Simulation summary

compound	symmetry	system	method	remark	result	expt.
NiAsO3	P1	-	G0W0@HSE06	-	G0W0/HSE06 lowest spin-allowed direct bandgap 5.68 eV; CBM exchange splitting (G0W0, HSE06 starting point) 0.00 eV; G0W0 quasiparticle band gap with an HSE06 starting point 5.43 eV; energy separation between spin-up and spin-down valence band maxima from one-shot GW on HSE06 0.00 eV	-
fcc Pb (1 1 0)	-	-	DFT (r2SCAN)	-	specific surface energy 0.34 J/m^2	Pb (fcc, Fm-3m): mean surface energy = 0.56 J/m²
YMgIn	P-62m	-	HSE06 with spin-orbit coupling	-	calculated E_gap 0.00 eV	-
RhCu8	I4/mmm	-	DFT (PBEsol)	-	bulk modulus B0 181 GPa	-
VWO4	Pbcn	-	r2SCAN+U+rVV10	-	calculated E_gap 0.00 eV	-
Rb2LiNbS4	Fddd	-	hybrid DFT (HSE06)	-	calculated smallest direct band-gap energy Eg,dir 3.28 eV; bandgap calculated with spin–orbit coupling (SOC) 3.28 eV	-
Zr2Ga (1 0 1)	I4/mcm	-	DFT (r2SCAN)	-	work function 3.59 eV	-
FeNbO4	C2/m	-	derived from the RPA on the spins' coupling (on r2SCAN+U's orbitals)	-	EFM − E_AFM for the lowest antiparallel configuration (RPA) 81 meV per magnetic atom	-
Zr2Al3	Fdd2	(120) surface	DFT (r2SCAN)	-	work function 4.26 eV	-
Ag2BeSiS4	I-4	-	AFQMC on the volume (with the RPA's size correction)	-	bulk modulus from auxiliary-field quantum Monte Carlo 77.6 GPa; volume from auxiliary-field quantum Monte Carlo 18.95 Å³/atom; volume correction ΔV/V from AFQMC -0.8 %	-
Y3ZnN	Pnma	(010) surface	DFT (r2SCAN)	-	specific surface energy 1.28 J/m^2	-
chalcopyrite AgAlTe2	-	-	hybrid DFT (HSE06)	-	net spin moment 0.00 μ_B/atom	-
Mn3OF5	C2/m	-	r2SCAN+U	-	net spin moment 0.00 μ_B/atom	-
Ba2CuMn2F14	C2/c	-	r2SCAN+U	the magnetic order is undecided	net spin moment 0.26 μ_B/atom	-
YCoGa	Pnma	-	DFT (r2SCAN)	-	maximum local magnetic moment 1.48 Bohr magnetons; volume magnetization μ0M 0.00 T; abs(P(EF)) 0.00 %; magnetic energy difference ΔE = E_other − EFM (lowest-energy other order) -90 meV per magnetic atom	-
CaGeN	C2/m	(13-1) surface	DFT (r2SCAN)	-	specific surface energy 0.51 J/m^2	-
PdCrTe4	P2/m	-	r2SCAN+rVV10	-	cell volume per atom 25.6 Å³/atom	-
GdAsO3	P21/c	-	DFT (r2SCAN)	-	bulk modulus B0 84 GPa	-
La4Ni3Pb4	R3	-	DFT (r2SCAN)	-	E_form -0.39 eV per atom	-
LaMoN3	R3c	-	G0W0 with the Wannier-Mott model (from r2SCAN)	with the binding by the Wannier-Mott model	energy of the lowest-lying direct excitonic state at the G₀W₀+BSE level 2.22 eV	-
Mn3Ga2Al2	Cmmm	-	DFT (r2SCAN)	-	net spin moment 0.47 μ_B/atom	-
Ca3Ga3N5	P-1	-	hybrid DFT (HSE06)	-	calculated E_gap 2.91 eV	-
RuNbO4	C2/m	-	DFT (r2SCAN)	-	E_form -2.05 eV per atom	-
bct Fe3B (3 2 1)	-	-	DFT (r2SCAN)	-	specific surface energy 2.60 J/m^2	-